Computed values

wet-etch step in which HF in water breaks the Y-O bond of the Y2O3 cluster model YF2(H2O)-OY(OH)2(H2O), 3 further explicit waters, etchant at 1 mol/L, a path on which the metal first binds the new group by ωB97M-V/C-PCM//B3LYP-D4 (remark: this method missed its lab check; in ωB97M-V/SMD it lies below a neighboring minimum, so is no barrier from that side; includes the metal's uptake of water; the metal may hold too few waters; forms with a further bridge, which can be much lower, were left out) → free energy at 25 °C of the second activated complex (2 hydrogen transfers) relative to the sum of the individual reactant free energies -116.3 kJ/mol
wet-etch step in which H3PO4 in water breaks the Si-O bond of the SiO2 cluster model Si(OH)F2-OSiH3, 3 further explicit waters, etchant at 1 mol/L, associative path by DLPNO-CCSD(T)/CBS//B3LYP-D4 plus ωB97M-V/SMD solvation (remark: this method missed its lab check; in ωB97M-V/SMD it lies below a neighboring minimum, so is no barrier from that side) → ΔG of TS2 vs. separated reactants (H transfer, 25 °C) 57.6 kJ/mol
wet-etch step in which HCl in water breaks the Ge-O bond of the GeO2 cluster model GeCl2(OH)-OGeH3, 3 further explicit waters, etchant at 1 mol/L, its parts already together, associative path by LC-ωPBE-D3(BJ)/SMD//B3LYP-D4 (remark: this method missed its lab check; in ωB97M-V/SMD it lies below a neighboring minimum, so is no barrier from that side) → ΔG of TS2 vs. separated reactants (H transfer, 25 °C) 28.5 kJ/mol
aqueous cleavage of the Si-O bond of Si(CH=CH2)(OH)2-OSiH3 (a cluster model of a low-k film or a silane's monolayer) by acid hydrolysis with H3O⁺, 3 further explicit waters, etchant at 1 mol/L, associative path by ωB97M-V/SMD//B3LYP-D4 (remark: this method missed its lab check; a structure keeps a stray imaginary mode; probably too high, as the hydronium must stay beside the bond) → Gibbs free energy of TS2 (Si–O bond cleavage with H transfer) relative to the separated reactants at 25 °C 88.3 kJ/mol
silicon nitride wet-etch step in which aqueous H3O⁺ breaks the Si-N bond of the model cluster Si(NH2)F2-NHSiH3 by acid hydrolysis, 3 further explicit waters, etchant at 1 mol/L, associative path by LC-ωPBE-D3(BJ)/SMD//B3LYP-D4 (remark: this method missed its lab check; in ωB97M-V/SMD it lies below a neighboring minimum, so is no barrier from that side) → ΔG of TS2 vs. separated reactants (H transfer, 25 °C) -13.5 kJ/mol
the aqueous cleavage of the Si-Si bond of Si(SiH3)F2-SiH3 (a cluster model of silicon) by HF with acetic acid, 3 further explicit waters, etchant at 1 mol/L, its parts already together, associative path by r2SCAN-D4/SMD//B3LYP-D4 (remark: this method missed its lab check; no saddle was found, so a constrained structure stands in for it) → G(TS2) − G(separated reactants) for the Si–Si bond-breaking step at 25 °C 69.9 kJ/mol
Si–N bond cleavage by H3PO4 at Si(NH2)2-NH in the Si(NH2)2NH(SiH2NH)2 ring (silicon nitride cluster model) in aqueous solution, 3 further explicit waters, etchant at 1 mol/L, associative path by r2SCAN-D4/SMD//B3LYP-D4 (remark: this method missed its lab check; in ωB97M-V/SMD it lies below a neighboring minimum, so is no barrier from that side) → ΔG of TS2 vs. separated reactants (H transfer, 25 °C) -30.1 kJ/mol
aqueous etch step in which acid hydrolysis with H3O⁺ breaks the Si-N bond of Si(OH)2-NH in silicon nitride modeled as the ring cluster Si(OH)2NH(SiH2NH)2, 3 further explicit waters, etchant at 1 mol/L, associative path by ωB97M-V/C-PCM//B3LYP-D4 (remark: this method missed its lab check; in ωB97M-V/SMD it lies below a neighboring minimum, so is no barrier from that side) → free energy at 25 °C of the second activated complex (2 hydrogen transfers) relative to the sum of the individual reactant free energies 38.8 kJ/mol, G(TS3, Si-N breaking) − ΣG(isolated reactants) at 25 °C 44.3 kJ/mol